First-principles data

When a two-dimensional (2D) nanosheet of GeSb2S2Te2 (both in-plane lattice constants changed by -0.8%) is calculated with rVV10, the hole eff. mass (directional harmonic avg.) is 2.221 m_e, the elastic strain energy is 0.978 meV atom⁻¹ and the average in-plane stress (tensile positive) is -0.951 N/m.
We ran SCAN on a two-dimensional (2D) nanosheet of WTe2 (tungsten telluride) (both in-plane lattice constants changed by -1.5%) and found that its hole eff. mass (directional harmonic avg.) is 0.402 m_e and its average in-plane stress (tensile positive) is -1.770 N/m.
When LaSbAl2O6 in I-42m is calculated with DFT-PBEsol, the hole eff. mass (directional harmonic avg.) is 0.939 m_e.
When Li9P2N in R-3m (-1.5% biaxial strain parallel to (10-10)) is calculated with DFT-PBEsol, the hole eff. mass (directional harmonic avg.) is 0.933 m_e, the elastic strain energy is 2.199 meV atom⁻¹ and the avg. in-plane stress (+ = tension) is -1.484 GPa.
We ran DFT-PBE on Li4Cl3Br in C2/m (+2.4% biaxial strain in the (010) plane, other dimensions held) (remark: doubtful) and found that its hole eff. mass (directional harmonic avg.) is 1.101 m_e.
When ordered Mg2Cd0.5Zn0.5As2 in Pm ((100) in-plane biaxial strain of -1.5%, no out-of-plane cell relaxation) is calculated with DFT-PBE, the hole eff. mass (directional harmonic avg.) is 0.239 m_e.
We ran GFN1-xTB (tight binding) on ordered Ge0.5Si2.5N4 in Pm (-1% biaxial strain parallel to (001)) and found that its hole eff. mass (directional harmonic avg.) is 1.869 m_e, its elastic strain energy is 2.343 meV atom⁻¹ and its avg. in-plane stress (+ = tension) is -3.272 GPa.
When Sr2ZrPbO6 in Fm-3m is calculated with DFT-r2SCAN (remark: doubtful), the hole eff. mass (directional harmonic avg.) is 1.299 m_e.